Simulation summary

SevenNet-l3i5 (machine-learned potential) gives beta-uranium sesquinitride a formation energy per atom of -1.43 eV/atom. In the lab, U2N3 (Ia-3) shows a formation enthalpy of -169.4 kcal/mol (298 K, dissociation pressure). MACE-MPA-0 (machine-learned potential) predicts that CaLa2O6Zr (space group R-3) has a formation energy per atom of -3.48 eV/atom. DFT (PBEsol) gives Al3Co4Ge4Si (space group I-42m) a formation energy per atom of -0.31 eV/atom. PET-OMat-S (machine-learned potential) gives Fe2KSe3 (space group Cmcm) a formation energy per atom of -0.56 eV/atom.